DFT results

B2H6 on an otherwise clean Ti(0001) surface, coverage 0.84 per nm², reacted: split into BH2 (on Ti), BH3 (on Ti) and H (on Ti), 3 B-H bonds opened
functional: rev-vdW-DF2
remark: the same calculation in r2SCAN+rVV10 missed its lab check; the program warned about an electronic state
E_ads for reactive adsorption from the gas phase (negative if exothermic): -4.62 eV

AlN, Be–C defect pair (Be_Al–C_N), charge -1, spin 1/2, about C3v symmetry, nucleus: Al with 4 N at 1.89 to 1.90 Å, 4.79 Å from the atom with the most spin, mean of 3 alike
functional: r2SCAN on HSE06 geometries
remark: the isotropic part lacks core polarization
²⁷Al isotropic hyperfine coupling constant: 8.85 MHz
²⁷Al dipolar hyperfine coupling b (A∥ = a_iso + 2b): 1.12 MHz

BN [F-43m], Cu substituting for B, charge 0, spin 1, about C2v symmetry, nucleus: Cu with 4 N at 1.79 to 1.82 Å, part of the defect and with the most spin
functional: r2SCAN on HSE06 geometries
net unpaired spin inside the atomic Voronoi polyhedron: 0.754 electrons

4H-SiC [P63mc], Ge–Mg defect pair (Ge_Si–Mg_Si), first defect on the hexagonal (h) and second on the cubic (k) Si site, net magnetic moment 1 μB when the charge is -1 and 0 μB when it is -2
functional: HISS
remark: the pair isn't bound at some charges; such values missed their lab check
Franck–Condon shift dFC in charge state -1, from the geometry of charge state -2: 0.44 eV
Huang–Rhys factor in charge state -1, starting from the geometry of charge state -2: 6.7
energy of the effective phonon mode at charge -1, 1D configuration coordinate for the -1/-2 transition: 59 meV
Franck–Condon shift dFC in charge state -2, from the geometry of charge state -1: 0.49 eV
Huang–Rhys factor in charge state -2, starting from the geometry of charge state -1: 7.0
energy of the effective phonon mode at charge -2, 1D configuration coordinate for the -1/-2 transition: 64 meV